Calculated properties

Formula & System & Method & Rh–F separation for the bond that undergoes scission in the reaction [Å] & Bond order (Mayer) of the Rh–F bond broken on going from reactants to products & Al–C separation for the bond that undergoes scission in the reaction [Å] & Bond order (Mayer) of the Al–C bond broken on going from reactants to products & Rh-C internuclear distance for the bond formed in going from reactants to products [Å] & Mayer bond order of the Rh–C bond formed in the reaction \\
\hline
intermediate minimum on the potential energy surface for the gas-phase ligand exchange RhF$_{6}$ + Al(C$_{2}$H$_{5}$)$_{3}$ → Rh(C$_{2}$H$_{5}$)F$_{5}$ + Al(C$_{2}$H$_{5}$)$_{2}$F & quartet, whose only reacting bonds are the old Rh-F and the new Al-F, off the path & ωB97X-D3(BJ) & 2.12 & 0.34 & 2.56 & 0.36 & 4.30 & 0.00 \\